- Sn₂CrHf (Cmmm): r2SCAN E_form -0.06 eV/atom
- TaAu₂F₃ (P2₁/m): r2SCAN E_form -2.03 eV/atom